fluorine incorporated in place of oxygen in a low-density amorphous InGaZnO4 network (mass density 5.24 g/cm³), at an O site originally bonded to Ga at 1.83 Å, Zn at 1.98 Å, In at 2.05 Å / HSE06 (remark: a learned potential made the glass; not checked against measurements; one site in one model; includes a lasting rearrangement of the glass) / charge-state transition level (+/−) under the CBM: -0.19 eV
O_i defect in amorphous In-Ga-Zn oxide, cation ratio In:Ga:Zn = 1:3:2, at a site where it rests at charge 0 as a peroxide ion, with O bonded to Ga at 1.87 Å, Zn at 2.13 Å, In at 2.46 Å, and O bonded to In at 2.18 Å, In at 2.26 Å / HSE06 (relaxed in HSE06) (remark: a learned potential made the glass; not checked against measurements, and a related check on crystals missed; one site in one model) / charge-state transition level (0/−) under the CBM: 0.85 eV / charge-state transition level (−/2−) under the CBM: 1.57 eV / charge-state transition level (0/2−) referenced to the VBM: 1.67 eV / charge-state transition level (0/−) referenced to the VBM: 2.03 eV / charge-state transition level (−/2−) referenced to the VBM: 1.31 eV